- LaYTl2Te3S [Pm, #6]: TPSS (remark: doubtful: it includes the strain energy of another functional's geometry) heat of formation -1.2 eV/atom
- WV2 [Fd-3m, #227]: HSE06 (remark: doubtful: it includes the strain energy of another functional's geometry) heat of formation -0.1 eV/atom
- TiAg2 [P4/nmm, #129]: AM05 (remark: doubtful: it includes the strain energy of another functional's geometry) heat of formation 0.0 eV/atom
- Nb3Co4Cu [I4/mmm, #139]: r²SCAN heat of formation 0.1 eV/atom
- MgCd2ZnS3O [Pm]: PBEsol heat of formation -1.0 eV/atom
- InPS2Se2 [P1, #1]: PBEsol+D3 (remark: doubtful: it includes the strain energy of another functional's geometry) heat of formation -0.4 eV/atom
- LuC3O6H3 [R3m, #160]: LDA (remark: doubtful: it includes the strain energy of another functional's geometry) heat of formation -1.6 eV/atom
- TlAlNP [Pmc21, #26]: r²SCAN heat of formation -0.3 eV/atom
- ordered Ta2.5Nb1.5Au [Amm2, #38]: PBEsol heat of formation -0.1 eV/atom
- SrPd3PtAg [R3m, #160]: PBEsol heat of formation -0.3 eV/atom
- MgTeSe4 [P2/c, #13]: PBEsol heat of formation -0.3 eV/atom
- chalcopyrite CuAlTe2: r²SCAN heat of formation -0.4 eV/atom